Simulation summary

1. intermediate in the aqueous cleavage of the Si-H bond of Si(OSiH3)(SiH3)2-H (a cluster model of silicon's native oxide) by NH2O⁻, 3 further explicit waters, etchant at 1 mol/L, associative path; at this point: adduct: ωB97M-V/SMD//B3LYP-D4 Si-H Wiberg bond order (bond to the leaving group) 0.87, IAO charge on the central Si atom 0.71 e, IAO charge on the leaving H -0.19 e
2. intermediate in the aqueous oxidation of the Si-H bond of Si(SiH3)3-H (a cluster model of silicon) by H2O2, 4 further explicit waters, etchant at 1 mol/L, multistep oxidation; at this point: adduct: ωB97M-V/SMD//B3LYP-D4 Si-H Wiberg bond order (bond to the leaving group) 0.90, IAO charge on the central Si atom 0.26 e, IAO charge on the leaving H -0.15 e, bond order (Wiberg) of the new Si–O linkage 0.27